According to r2SCAN+rVV10, a C atom (in CF; bonded to F, and to 2 Ru of the surface) of reacted CF2 (split into CF (on Ru) and F (on Al)) on RuAl(110) (clean surface) (surface coverage 1.00 nm⁻²) (remark: other products may be lower) has an internuclear distance of the carbon-fluorine bond of 1.33 Å, a distance from adsorbate C to the bonded surface Ru atom of 1.93 Å and a z coordinate relative to the highest non-hydrogen atom of the slab without adsorbate of 1.2 Å. At the r2SCAN+rVV10 level, a C atom (in C4F4; bonded to F and 2 C) of reacted hexafluorobutadiene (split into 2 × F (on Al) and C4F4 (on Al and Ni)) on bare NiAl(110) (coverage 1.08 per nm²) (remark: other products may be lower) shows an internuclear distance of the carbon-fluorine bond of 1.34 Å, a minimum C–C bond length of 1.38 Å, a largest bond length d(C–C) of 1.46 Å and a z coordinate relative to the highest non-hydrogen atom of the slab without adsorbate of 2.2 Å.